Relaxed structures from a DFT study of interstitial H near the interface of amorphous HfO2 on amorphous SiO2

They can include metastable forms and reference structures, such as a clean host or a free molecule. Learned potentials proposed many of the starting structures, and made any amorphous part.

A periodic cell (HHf40O150Si35, charge -1), relaxed in r2SCAN:
226
Lattice="11 0 0 0 11 0 0 0 24.3671" pbc="T T T"
O 7.027 3.679 0.091
Si 7.991 2.363 0.21
Hf 8.055 7.338 0.176
Hf 3.327 10.772 0.198
O 1.256 3.246 0.557
O 0.802 8.746 0.571
O 7.007 1.244 0.916
Hf 4.343 7.613 0.898
O 9.318 2.79 1.076
O 1.656 0.292 1.232
Hf 10.622 4.601 1.171
O 6.264 8.002 1.239
O 9.039 8.693 1.422
Hf 10.838 10.428 1.412
O 8.739 5.785 1.451
Hf 7.276 10.07 1.494
O 3.982 0.897 1.845
O 3.439 9.278 1.869
O 9.01 0.15 1.971
Hf 2.232 2.104 2.095
O 0.66 5.882 2.284
O 4.162 3.374 2.487
O 3.466 6.702 2.454
Hf 5.661 1.951 2.649
O 0.173 1.358 2.88
O 5.831 10.767 2.892
O 7.39 3.001 2.957
O 0.224 9.142 3.003
Hf 9.254 1.887 3.124
O 9.837 4.128 3.214
Hf 7.919 4.966 3.203
Hf 1.664 7.639 3.216
O 7.574 9.171 3.33
O 1.496 3.456 3.397
Hf 9.353 8.291 3.444
Hf 3.745 10.461 3.493
O 6 5.482 3.613
Hf 4.034 5.078 3.668
O 2.566 1.021 3.944
Hf 0.405 4.998 4.345
O 8.37 6.663 4.27
O 8.207 0.606 4.358
O 10.968 7.125 4.431
O 2.792 8.759 4.456
O 5.367 1.63 4.557
O 2.221 5.982 4.565
Hf 6.671 10.138 4.868
Hf 1.122 1.984 5.024
O 10.036 2.373 5.14
O 4.674 10.201 5.234
O 3.861 3.836 5.267
O 9.308 9.079 5.342
O 7.69 4.437 5.438
O 6.16 8.177 5.418
O 4.511 6.261 5.547
O 0.277 0.167 5.656
Hf 6.591 6.221 5.713
O 1.306 3.888 5.815
O 10.208 5.325 6.027
Hf 9.198 0.307 6.103
Hf 4.17 8.362 6.134
Hf 4.38 2.079 6.252
Hf 9.948 7.35 6.262
Hf 9.136 3.632 6.582
Hf 2.821 5.144 6.575
O 2.347 1.565 6.668
O 7.325 10.67 6.677
O 8.129 6.841 7.019
O 8.46 1.852 7.115
O 0.533 8.205 7.129
Hf 0.915 10.256 7.277
O 5.775 2.888 7.4
O 2.803 9.64 7.417
O 4.882 0.559 7.524
O 3.305 6.995 7.493
O 9.893 10.377 7.822
O 3.401 3.704 7.917
O 1.244 5.684 7.882
O 5.956 5.781 7.95
O 5.161 8.757 7.867
O 0.07 3.109 7.988
Hf 6.8 1.164 8.257
O 8.917 4.28 8.524
Hf 1.886 2.323 8.628
Hf 1.773 7.554 8.726
O 0.925 0.538 8.82
Hf 7.851 6.068 8.894
Hf 4.12 10.376 8.964
Hf 5.262 3.938 9.136
Hf 10.977 4.75 9.15
O 9.838 6.6 9.214
Hf 4.975 7.373 9.295
O 3.39 1.28 9.536
O 8.437 0.999 9.602
O 0.541 9.028 9.636
O 6.13 10.47 9.585
O 3.3 8.497 9.698
O 7.028 7.63 9.762
Hf 10.142 10.932 9.781
O 3.904 5.778 9.88
O 5.97 2.166 10.104
O 1.483 3.732 10.117
Hf 7.989 2.985 10.208
O 6.913 4.723 10.204
O 1.163 6.367 10.396
O 9.169 9.316 10.695
Hf 10.518 7.742 10.835
O 4.074 3.622 10.935
Hf 7.126 9.39 10.909
O 9.795 4.176 11.01
O 10.623 1.411 11.058
Hf 2.682 5.014 11.272
O 5.233 8.324 11.275
O 3.974 10.584 11.277
Hf 4.271 1.677 11.434
H 9.479 5.008 11.462
O 9.109 6.561 11.924
Si 4.258 9.281 12.174
O 7.421 10.851 12.172
O 2.54 1.888 12.401
O 8.224 2.322 12.396
Hf 10.305 2.62 12.504
O 0.425 7.884 12.564
O 5.653 1.697 12.879
O 7.33 8.161 12.945
Si 7.169 1.193 13
O 3.407 5.827 12.976
O 3.022 8.628 12.998
O 0.768 4.095 13.072
Si 8.47 7.04 13.312
O 5.27 9.725 13.405
Si 1.871 1.388 13.766
O 0.268 1.563 13.84
O 2.175 10.829 13.983
Si 0.119 7.61 14.105
Si 6.211 8.619 14.093
O 7.778 5.837 14.153
Si 4.293 6.019 14.297
O 5.378 7.258 14.323
O 9.514 7.806 14.298
O 9.602 4.024 14.355
Si 2.415 9.31 14.353
O 7.588 0.896 14.55
Si 0.222 4.546 14.527
O 5.051 4.598 14.561
O 0.418 6.125 14.66
O 2.625 2.204 14.946
O 1.059 8.632 14.918
Si 8.354 4.732 15.185
O 7.089 9.329 15.263
O 3.47 9.234 15.585
O 3.465 6.299 15.69
Si 7.671 10.807 15.721
O 7.167 3.791 15.759
O 0.634 3.898 15.938
Si 5.539 3.892 15.933
O 4.879 2.441 16.228
O 9.183 10.841 16.331
Si 3.33 1.985 16.368
O 9.114 5.421 16.426
O 3.093 0.479 16.866
O 0.274 1.411 16.902
O 6.739 0.252 16.962
Si 3.358 9.914 17.044
Si 4.199 6.225 17.14
Si 0.876 2.91 17.191
O 5.021 4.815 17.182
O 2.478 2.877 17.431
O 5.348 7.347 17.363
Si 9.988 0.617 17.508
O 4.721 9.813 17.842
Si 8.923 5.691 18.004
O 2.317 9.088 17.965
O 7.614 6.538 18.229
Si 6.158 10.377 18.17
O 9.12 1.769 18.29
O 3.113 6.523 18.303
O 10.191 6.514 18.539
Si 6.437 7.539 18.547
O 7.036 9.047 18.489
O 0.15 3.424 18.55
O 10.385 10.546 18.654
O 8.695 4.304 18.787
Si 2.582 7.89 19.035
Si 9.666 3.067 19.112
O 6.024 0.297 19.465
O 1.211 7.561 19.753
Si 10.673 7.193 19.918
O 5.867 7.157 20.013
O 3.609 8.388 20.2
Si 9.89 10.168 20.155
O 9.867 8.558 20.267
O 8.412 10.732 20.466
Si 7.019 0.503 20.7
O 9.663 2.849 20.724
O 7.2 2.09 20.829
O 10.49 6.126 21.125
Si 4.703 7.559 21.071
O 10.894 10.873 21.207
Si 8.345 2.847 21.674
O 3.94 6.261 21.659
O 7.81 4.323 22.033
O 6.3 10.943 22.02
O 5.408 8.473 22.228
O 0.974 1.872 22.594
O 1.026 7.51 22.632
Si 0.42 0.332 22.661
O 5.202 4.225 22.669
Si 10.675 6.555 22.686
O 2.596 4.111 22.752
Si 3.874 5.145 22.855
Si 6.142 9.697 23.011
O 1.725 10.284 22.95
O 8.531 2.027 23.068
Si 6.682 4.631 23.174
O 9.42 7.413 23.155
Si 1.998 2.786 23.489
O 6.761 6.162 23.582
Si 1.588 8.686 23.558
O 10.812 5.309 23.711
O 3.187 8.618 23.836
O 7.518 9.317 23.771
O 10.44 0.036 23.876
O 3.153 1.76 23.981
O 3.92 5.943 24.249
O 5.274 10.217 24.293

A periodic cell (HHf40O150Si35, charge +1), relaxed in HSE06:
226
Lattice="11 0 0 0 11 0 0 0 24.3671" pbc="T T T"
O 7.027 3.705 0.084
Hf 8.043 7.376 0.136
Si 7.991 2.398 0.196
Hf 3.303 10.773 0.243
O 0.797 8.713 0.508
O 1.195 3.284 0.569
O 7.034 1.278 0.946
Hf 4.344 7.617 0.896
O 9.307 2.833 1.085
Hf 10.613 4.653 1.142
O 6.254 8.043 1.221
O 1.602 0.271 1.291
Hf 10.805 10.339 1.288
O 9.049 8.737 1.391
O 8.736 5.848 1.48
Hf 7.272 10.107 1.471
O 3.97 0.904 1.891
O 3.429 9.29 1.88
O 9.055 0.163 1.963
Hf 2.214 2.114 2.079
O 0.669 5.899 2.291
O 4.201 3.396 2.519
O 3.466 6.717 2.474
Hf 5.663 1.969 2.695
O 5.836 10.806 2.917
O 0.204 1.511 2.986
O 7.39 3.028 2.982
O 0.22 9.134 2.962
Hf 9.261 1.903 3.086
O 9.84 4.15 3.227
Hf 7.923 4.98 3.185
Hf 1.66 7.653 3.216
O 7.566 9.17 3.289
O 1.592 3.524 3.413
Hf 9.359 8.316 3.411
Hf 3.716 10.476 3.505
O 6.003 5.518 3.62
Hf 4.024 5.091 3.659
O 2.556 1.036 3.956
Hf 0.419 5.019 4.316
O 8.359 6.69 4.311
O 8.196 0.616 4.352
O 10.942 7.134 4.408
O 2.766 8.778 4.471
O 5.365 1.692 4.633
O 2.224 6.011 4.599
Hf 6.678 10.127 4.818
Hf 1.111 2.007 4.992
O 9.989 2.347 5.19
O 4.689 10.183 5.211
O 3.901 3.901 5.326
O 9.288 9.113 5.317
O 7.661 4.445 5.434
O 6.166 8.202 5.428
O 4.526 6.298 5.575
Hf 6.593 6.257 5.643
O 0.273 0.211 5.756
O 1.293 3.897 5.82
O 10.203 5.321 6.009
Hf 9.189 0.395 6.077
Hf 4.151 8.371 6.113
Hf 9.852 7.327 6.206
Hf 4.431 2.199 6.32
Hf 9.101 3.656 6.554
Hf 2.795 5.176 6.566
O 2.41 1.644 6.655
O 7.302 10.678 6.668
O 8.082 6.776 7.056
O 0.434 8.133 7.141
O 8.371 1.88 7.174
Hf 0.806 10.162 7.327
O 2.718 9.652 7.427
O 4.832 0.545 7.508
O 3.218 7.02 7.459
O 5.884 2.869 7.594
O 9.782 10.406 7.831
O 5.092 8.761 7.872
O 0.088 3.104 8.046
O 3.427 3.732 7.964
O 1.254 5.621 7.968
O 5.881 5.769 8.136
Hf 6.716 0.962 8.173
Hf 1.879 2.301 8.516
O 8.936 4.292 8.482
Hf 1.726 7.526 8.733
O 0.876 0.532 8.842
Hf 7.835 6.019 8.955
Hf 4.015 10.339 8.965
Hf 10.92 4.752 9.177
Hf 5.192 4.007 9.257
O 9.817 6.567 9.289
Hf 4.98 7.399 9.322
O 3.358 1.285 9.512
O 8.248 0.925 9.574
O 0.466 9.033 9.591
O 6.034 10.433 9.575
O 3.245 8.479 9.699
Hf 10.045 10.924 9.737
O 7.012 7.618 9.814
O 3.922 5.796 9.953
O 6.014 2.193 10.087
O 7.015 4.524 10.151
O 1.374 3.644 10.32
O 1.149 6.361 10.442
Hf 8.094 2.743 10.572
O 9.131 9.351 10.724
O 10.178 1.614 10.864
Hf 10.474 7.757 10.88
O 3.999 3.635 10.994
Hf 7.08 9.405 10.964
O 9.787 4.141 11.109
O 5.187 8.363 11.282
O 3.885 10.592 11.28
Hf 4.234 1.674 11.378
Hf 2.682 5.146 11.388
H 9.49 4.95 11.594
O 9.074 6.601 11.936
Hf 0.323 2.765 11.969
Si 4.215 9.305 12.198
O 7.314 10.931 12.153
O 2.317 1.898 12.272
O 7.812 2.463 12.44
O 0.395 7.909 12.586
O 5.408 1.579 12.94
O 7.307 8.222 12.943
O 3.506 5.914 12.994
O 2.986 8.648 13.014
Si 6.972 1.21 13.068
O 0.973 4.4 13.056
Si 8.436 7.082 13.328
O 5.242 9.748 13.405
O 0.307 1.776 13.683
Si 1.862 1.391 13.789
O 2.101 10.838 13.908
Si 0.08 7.671 14.141
Si 6.205 8.675 14.121
O 7.734 5.897 14.159
O 9.647 4.202 14.301
O 9.477 7.861 14.294
Si 4.351 6.062 14.357
O 5.402 7.314 14.375
Si 2.373 9.337 14.363
Si 0.224 4.652 14.512
O 7.45 0.927 14.578
O 5.081 4.631 14.579
O 0.426 6.223 14.735
O 2.749 2.178 14.857
O 0.999 8.725 14.929
Si 8.387 4.798 15.163
O 7.087 9.383 15.272
O 3.433 9.296 15.571
O 7.213 3.832 15.739
O 3.503 6.324 15.726
Si 7.67 10.855 15.744
O 0.686 3.908 15.854
Si 5.594 3.922 15.948
O 4.929 2.466 16.214
Si 3.385 2.009 16.339
O 9.21 10.924 16.256
O 9.098 5.505 16.419
O 0.304 1.452 16.843
O 3.104 0.518 16.852
O 6.81 0.27 17.034
Si 3.367 9.953 17.046
Si 0.901 2.952 17.138
O 5.058 4.826 17.196
Si 4.225 6.229 17.184
O 2.506 2.924 17.344
O 5.363 7.35 17.429
Si 10.014 0.67 17.458
O 4.755 9.847 17.782
Si 8.944 5.738 18.002
O 2.353 9.111 17.973
Si 6.173 10.388 18.204
O 9.166 1.817 18.254
O 3.119 6.529 18.323
O 7.639 6.565 18.298
O 0.191 3.458 18.504
O 10.22 6.561 18.514
Si 6.452 7.545 18.609
O 7.026 9.058 18.554
O 10.389 10.584 18.596
O 8.745 4.34 18.765
Si 2.602 7.907 19.039
Si 9.71 3.106 19.085
O 6.008 0.305 19.495
O 1.228 7.597 19.752
Si 10.686 7.241 19.892
O 5.884 7.156 20.073
Si 9.914 10.216 20.103
O 3.631 8.401 20.203
O 9.891 8.611 20.235
O 8.446 10.787 20.442
Si 7.041 0.529 20.693
O 9.682 2.883 20.7
O 7.217 2.114 20.826
O 10.474 6.179 21.102
Si 4.706 7.577 21.093
O 10.95 10.91 21.143
Si 8.367 2.875 21.652
O 3.932 6.294 21.7
O 7.821 4.343 22.025
O 6.341 10.97 22.024
O 5.394 8.506 22.254
Si 0.455 0.349 22.601
O 1.016 1.885 22.589
O 1.041 7.529 22.584
O 5.207 4.245 22.663
Si 10.673 6.602 22.653
O 2.606 4.125 22.793
Si 3.883 5.16 22.869
O 1.753 10.303 22.944
Si 6.125 9.741 23.007
O 8.549 2.071 23.065
O 9.431 7.466 23.149
Si 6.689 4.644 23.154
Si 1.975 2.82 23.52
Si 1.61 8.692 23.508
O 6.777 6.171 23.578
O 10.8 5.37 23.702
O 10.455 0.034 23.797
O 7.496 9.355 23.787
O 3.192 8.633 23.854
O 3.083 1.812 24.143
O 3.941 5.943 24.274
O 5.256 10.286 24.282

A periodic cell (HHf40O150Si35, net moment 1 μB), relaxed in HSE06:
226
Lattice="11 0 0 0 11 0 0 0 24.3671" pbc="T T T"
O 7.018 3.684 0.103
Si 7.981 2.374 0.217
Hf 8.045 7.354 0.161
Hf 3.337 10.776 0.213
O 1.22 3.267 0.561
O 0.807 8.759 0.571
O 7.012 1.258 0.944
Hf 4.344 7.615 0.883
O 9.305 2.809 1.085
Hf 10.609 4.62 1.157
O 6.257 8.028 1.225
O 1.673 0.272 1.274
O 9.021 8.706 1.417
Hf 10.845 10.433 1.403
O 8.739 5.812 1.476
Hf 7.269 10.082 1.487
O 3.999 0.907 1.865
O 3.479 9.296 1.859
O 9.014 0.148 1.974
Hf 2.24 2.107 2.074
O 0.664 5.873 2.292
O 3.46 6.713 2.45
O 4.171 3.391 2.513
Hf 5.66 1.963 2.693
O 0.168 1.364 2.882
O 5.843 10.8 2.923
O 7.39 3.011 2.978
O 0.211 9.13 2.995
Hf 9.256 1.88 3.108
O 9.837 4.126 3.221
Hf 7.928 4.965 3.207
Hf 1.65 7.635 3.213
O 7.56 9.17 3.324
O 1.505 3.447 3.405
Hf 9.342 8.299 3.426
Hf 3.74 10.467 3.49
O 6.009 5.503 3.626
Hf 4.039 5.102 3.659
O 2.559 1.023 3.928
Hf 0.411 4.989 4.325
O 8.364 6.674 4.295
O 8.212 0.604 4.37
O 10.951 7.114 4.415
O 2.784 8.763 4.445
O 5.359 1.677 4.615
O 2.218 5.986 4.566
Hf 6.68 10.136 4.862
Hf 1.147 1.983 5.02
O 10.035 2.346 5.153
O 4.687 10.186 5.215
O 3.898 3.89 5.295
O 9.314 9.089 5.334
O 7.693 4.439 5.435
O 6.169 8.191 5.445
O 4.504 6.303 5.536
O 0.3 0.181 5.707
Hf 6.581 6.238 5.676
O 1.31 3.895 5.809
O 10.212 5.312 6.028
Hf 9.215 0.33 6.099
Hf 4.16 8.38 6.122
Hf 9.912 7.329 6.226
Hf 4.435 2.18 6.322
Hf 9.141 3.622 6.555
Hf 2.803 5.17 6.553
O 2.411 1.635 6.656
O 7.341 10.667 6.687
O 8.112 6.802 7.021
O 8.435 1.854 7.137
O 0.504 8.142 7.133
Hf 0.875 10.177 7.29
O 2.793 9.667 7.393
O 4.904 0.577 7.521
O 5.878 2.922 7.527
O 3.27 7.01 7.479
O 9.873 10.386 7.834
O 3.424 3.718 7.913
O 1.252 5.64 7.917
O 5.133 8.77 7.877
O 0.053 3.086 7.987
O 5.889 5.798 7.996
Hf 6.807 1.065 8.244
O 8.85 4.214 8.524
Hf 1.873 2.297 8.6
Hf 1.754 7.506 8.746
O 0.946 0.502 8.81
Hf 7.83 6.048 8.883
Hf 4.09 10.368 8.944
Hf 5.144 4.003 9.182
Hf 10.958 4.712 9.156
O 9.813 6.537 9.24
Hf 4.956 7.375 9.287
O 3.408 1.298 9.523
O 8.432 0.957 9.628
O 0.514 8.991 9.612
O 6.114 10.466 9.59
O 3.271 8.494 9.684
O 7.012 7.608 9.761
Hf 10.154 10.905 9.791
O 3.87 5.773 9.9
O 6.012 2.22 10.042
O 1.475 3.709 10.109
O 6.883 4.666 10.13
Hf 7.994 2.933 10.229
O 1.138 6.334 10.422
O 9.158 9.29 10.68
Hf 10.488 7.713 10.843
O 4.054 3.616 10.944
Hf 7.116 9.366 10.915
O 9.761 4.138 11.016
O 10.628 1.398 11.053
Hf 2.636 4.998 11.312
O 5.213 8.322 11.255
O 3.958 10.574 11.261
Hf 4.275 1.658 11.422
H 9.457 4.973 11.465
O 9.108 6.529 11.935
Si 4.245 9.274 12.164
O 7.455 10.825 12.163
O 8.244 2.303 12.35
O 2.578 1.881 12.416
Hf 10.336 2.598 12.514
O 0.404 7.899 12.555
O 5.69 1.679 12.824
O 7.326 8.133 12.925
Si 7.196 1.168 12.979
O 3.412 5.803 12.984
O 3.024 8.62 13.002
O 0.773 4.092 13.063
Si 8.469 7.022 13.319
O 5.28 9.714 13.372
Si 1.904 1.375 13.779
O 0.302 1.551 13.834
O 2.193 10.817 13.963
Si 0.112 7.617 14.097
Si 6.214 8.611 14.076
O 7.786 5.822 14.16
Si 4.303 6.009 14.304
O 5.378 7.256 14.309
O 9.508 7.804 14.29
O 9.611 4.016 14.352
Si 2.419 9.304 14.358
O 7.622 0.895 14.523
Si 0.224 4.548 14.525
O 5.064 4.593 14.567
O 0.414 6.126 14.629
O 1.056 8.632 14.906
O 2.643 2.189 14.957
Si 8.363 4.721 15.195
O 7.107 9.333 15.22
O 3.462 9.243 15.594
O 3.481 6.295 15.691
Si 7.682 10.805 15.7
O 7.173 3.784 15.76
O 0.65 3.905 15.927
Si 5.546 3.891 15.944
O 4.878 2.446 16.242
O 9.18 10.854 16.334
Si 3.333 1.984 16.389
O 9.123 5.41 16.429
O 6.719 0.238 16.912
O 3.09 0.481 16.884
O 0.263 1.432 16.89
Si 4.208 6.223 17.145
Si 3.356 9.917 17.057
Si 0.873 2.922 17.192
O 5.033 4.818 17.184
O 2.472 2.881 17.435
O 5.349 7.348 17.37
Si 9.988 0.636 17.507
O 4.72 9.818 17.849
Si 8.925 5.698 18.006
O 2.323 9.081 17.973
Si 6.163 10.382 18.145
O 7.617 6.547 18.214
O 9.12 1.784 18.288
O 3.118 6.518 18.299
O 0.144 3.435 18.545
O 10.187 6.525 18.539
Si 6.445 7.548 18.543
O 7.039 9.055 18.467
O 10.401 10.574 18.652
O 8.696 4.316 18.791
Si 2.59 7.88 19.035
Si 9.663 3.078 19.114
O 6.063 0.326 19.421
O 1.221 7.546 19.748
Si 10.68 7.204 19.912
O 5.889 7.179 20.016
Si 9.91 10.186 20.149
O 3.616 8.373 20.201
O 9.893 8.579 20.255
O 8.434 10.746 20.46
Si 7.033 0.503 20.676
O 9.652 2.858 20.725
O 7.196 2.085 20.846
O 10.488 6.15 21.127
Si 4.715 7.553 21.067
O 10.912 10.882 21.211
Si 8.339 2.848 21.68
O 3.961 6.249 21.651
O 7.801 4.32 22.044
O 6.295 10.909 21.968
O 5.401 8.456 22.246
O 1.003 1.881 22.59
O 1.018 7.54 22.632
Si 0.441 0.347 22.656
O 5.199 4.218 22.682
Si 10.67 6.585 22.68
O 2.597 4.118 22.764
Si 3.879 5.146 22.852
Si 6.138 9.698 22.991
O 1.742 10.303 22.962
O 8.525 2.039 23.081
Si 6.676 4.626 23.181
O 9.412 7.434 23.15
Si 1.984 2.81 23.506
O 6.762 6.153 23.6
Si 1.589 8.705 23.558
O 10.804 5.348 23.716
O 3.184 8.632 23.847
O 7.507 9.328 23.769
O 10.47 0.063 23.879
O 3.115 1.803 24.084
O 3.918 5.95 24.24
O 5.277 10.254 24.262

A periodic cell (HHf40O150Si35, net moment 1 μB), relaxed in HSE06:
226
Lattice="11 0 0 0 11 0 0 0 24.3671" pbc="T T T"
O 7.043 3.63 0.095
Hf 8.034 7.344 0.14
Si 8.049 2.343 0.186
Hf 3.27 10.711 0.281
O 0.804 8.608 0.478
O 1.187 3.275 0.574
O 7.102 1.195 0.91
Hf 4.34 7.561 0.944
O 9.353 2.802 1.071
Hf 10.612 4.661 1.144
Hf 10.811 10.201 1.248
O 8.73 5.733 1.342
O 6.255 8.02 1.261
O 1.548 0.226 1.351
O 9.055 8.663 1.444
Hf 7.359 10.076 1.534
O 3.96 0.834 1.889
O 3.436 9.244 1.898
O 9.168 0.157 1.994
Hf 2.255 2.132 2.087
O 0.587 5.949 2.349
O 4.226 3.288 2.419
O 3.418 6.67 2.5
Hf 5.702 1.89 2.614
O 7.437 2.915 2.926
O 5.871 10.77 2.882
Hf 7.848 4.895 3.03
O 0.24 9.067 2.981
O 0.323 1.743 3.053
Hf 9.337 1.909 3.126
O 9.83 4.163 3.214
Hf 1.684 7.619 3.298
O 1.861 3.732 3.362
O 7.68 9.259 3.385
O 5.904 5.406 3.469
Hf 9.398 8.271 3.533
Hf 3.713 10.462 3.526
Hf 3.848 4.917 3.603
O 2.626 1.088 3.981
O 8.249 6.64 4.033
O 8.312 0.616 4.397
Hf 0.37 5.043 4.361
O 2.768 8.809 4.504
O 5.475 1.653 4.569
O 10.936 7.108 4.576
O 2.206 6.029 4.657
Hf 6.7 10.231 4.864
Hf 1.152 2.042 5.031
O 10.015 2.419 5.215
O 4.702 10.245 5.215
O 7.606 4.442 5.288
O 3.924 3.9 5.35
Hf 6.574 6.321 5.352
O 6.174 8.279 5.351
O 9.345 8.954 5.463
O 4.567 6.325 5.623
O 0.324 0.232 5.659
O 1.291 3.928 5.807
O 10.147 5.311 6.087
Hf 9.254 0.403 6.171
Hf 4.486 2.129 6.238
Hf 4.197 8.414 6.178
Hf 8.966 3.689 6.504
Hf 9.942 7.308 6.489
O 2.464 1.685 6.645
Hf 2.809 5.216 6.613
O 7.381 10.7 6.7
O 7.925 6.705 6.962
O 8.449 1.89 7.208
O 0.625 8.106 7.232
O 2.933 9.81 7.234
Hf 0.994 10.124 7.152
O 4.945 0.607 7.511
O 5.891 2.901 7.495
O 3.23 7.051 7.527
O 9.976 10.319 7.774
O 5.16 8.742 7.917
O 3.411 3.761 8.008
O 1.268 5.555 7.997
O 0.054 3.02 8.06
Hf 6.828 1.052 8.296
O 8.742 4.28 8.483
O 5.698 5.686 8.463
Hf 1.87 2.27 8.553
O 1.102 0.375 8.71
Hf 7.741 6.09 8.871
Hf 4.066 10.455 8.935
O 9.748 6.626 8.989
Hf 1.764 7.37 8.965
Hf 5.13 3.841 9.162
Hf 10.818 4.656 9.173
Hf 4.844 7.438 9.384
O 3.447 1.413 9.538
O 3.183 8.711 9.608
O 6.078 10.478 9.585
O 8.505 0.87 9.661
O 6.917 7.608 9.823
O 0.461 8.863 9.751
Hf 10.252 10.688 9.756
O 5.962 2.178 10.116
O 3.345 6.202 10.069
O 1.42 3.57 10.295
Hf 8.146 2.748 10.398
O 6.992 4.628 10.416
O 0.828 6.146 10.488
O 9.077 9.247 10.68
O 9.884 3.744 10.831
Hf 10.333 7.589 10.883
O 4.044 3.81 10.981
Hf 7.069 9.405 10.951
O 10.9 0.985 11.057
H 6.865 4.933 11.322
O 5.099 8.426 11.296
O 3.925 10.718 11.336
Hf 4.236 1.779 11.461
Hf 2.525 5.103 11.508
O 8.837 6.571 11.814
Hf 0.272 2.676 11.889
Si 4.167 9.397 12.226
O 7.263 10.853 12.214
O 7.973 2.351 12.322
O 2.389 2.024 12.385
O 0.329 7.724 12.55
O 5.505 1.689 12.945
O 7.207 8.192 12.941
Si 7.053 1.223 13.03
O 0.961 4.412 13.024
O 2.878 8.762 12.973
O 3.445 5.911 13.09
Si 8.316 7.014 13.256
O 5.159 9.759 13.485
O 0.307 1.962 13.773
Si 1.831 1.49 13.85
O 1.947 10.914 13.951
O 7.633 5.8 14.067
Si 0.011 7.578 14.109
Si 6.157 8.685 14.139
O 9.398 7.728 14.223
Si 2.227 9.399 14.33
O 9.629 4.212 14.383
Si 4.313 6.062 14.431
O 5.36 7.324 14.439
Si 0.224 4.603 14.498
O 7.509 0.951 14.562
O 5.053 4.628 14.65
O 0.416 6.18 14.777
O 0.857 8.73 14.841
O 2.779 2.156 14.949
Si 8.336 4.818 15.159
O 7.094 9.395 15.249
O 3.26 9.315 15.563
Si 7.706 10.858 15.709
O 7.21 3.812 15.762
O 3.525 6.321 15.84
O 0.711 3.899 15.869
Si 5.598 3.892 15.992
O 9.252 10.889 16.223
O 4.962 2.427 16.272
Si 3.416 1.988 16.419
O 8.907 5.679 16.399
O 0.347 1.426 16.836
O 6.872 0.257 17.027
O 3.159 0.51 16.978
Si 3.37 9.928 17.044
Si 0.929 2.934 17.14
O 5.068 4.758 17.271
Si 4.302 6.194 17.262
Si 10.055 0.629 17.425
O 2.527 2.918 17.403
O 5.526 7.233 17.455
O 4.837 9.734 17.61
Si 8.956 5.735 18.001
O 2.415 9.114 18.055
Si 6.198 10.338 18.145
O 9.192 1.754 18.234
O 3.248 6.552 18.43
O 0.208 3.411 18.512
O 10.309 6.465 18.473
O 8.757 4.271 18.626
O 7.771 6.572 18.615
O 7.065 9.037 18.559
O 10.439 10.54 18.562
Si 6.521 7.52 18.692
Si 9.712 3.062 19.042
Si 2.647 7.906 19.113
O 5.988 0.234 19.454
O 1.252 7.543 19.755
Si 10.709 7.183 19.858
O 5.857 7.18 20.122
Si 9.936 10.168 20.059
O 9.909 8.56 20.171
O 3.611 8.417 20.327
O 8.466 10.751 20.378
Si 7.043 0.457 20.642
O 9.648 2.877 20.66
O 7.205 2.043 20.809
O 10.457 6.145 21.083
O 10.96 10.85 21.125
Si 4.699 7.558 21.171
Si 8.347 2.828 21.627
O 3.936 6.251 21.744
O 7.781 4.286 22.018
O 6.376 10.874 21.975
O 5.415 8.438 22.343
O 1.033 7.505 22.531
Si 0.452 0.283 22.592
O 0.999 1.826 22.604
Si 10.665 6.577 22.634
O 5.195 4.185 22.709
O 2.601 4.069 22.799
Si 3.874 5.107 22.907
O 8.578 2.037 23.04
Si 6.125 9.722 23.038
O 1.758 10.247 22.95
O 9.418 7.434 23.14
Si 6.683 4.586 23.179
Si 1.948 2.777 23.537
Si 1.629 8.624 23.487
O 6.768 6.114 23.606
O 10.836 5.359 23.689
O 7.489 9.348 23.841
O 10.441 10.936 23.77
O 3.197 8.56 23.872
O 3.041 1.77 24.188
O 5.202 10.315 24.231
O 3.928 5.881 24.317
